First-principles data

We ran harmonic transition-state theory on r²SCAN+rVV10//rev-vdW-DF2 on the step in which adsorbed CH2CCH2 and adsorbed O react to give adsorbed CH2CCH and adsorbed OH on Mo(321) (remark: the same calculation in rev-vdW-DF2 missed its lab check on barriers) and found that its lg(kf/s⁻¹) at 200 °C, site-normalised, unit coverages is 1.5, its lg(kf/s⁻¹) at 300 °C, site-normalised, unit coverages is 3.5, its lg(kf/s⁻¹) at 400 °C, site-normalised, unit coverages is 5.0 and its 300 °C reverse rate constant per site at unit coverages, log10(k/s⁻¹) is 3.5. When the decomposition step of surface-bound cyclic C(CH)CHCHCHCH to cyclic C(C)CHCHCHCH plus adsorbed H on Ru(0001) is calculated with harmonic transition-state theory on r²SCAN+rVV10//rev-vdW-DF2 (remark: the same calculation in rev-vdW-DF2 missed its lab check on barriers), the log10 kf(200 °C) in s⁻¹ is 10.3, the log10 kf(300 °C) in s⁻¹ is 10.8, the log10 kf(400 °C) in s⁻¹ is 11.2 and the 300 °C reverse rate constant per site at unit coverages, log10(k/s⁻¹) is 7.4.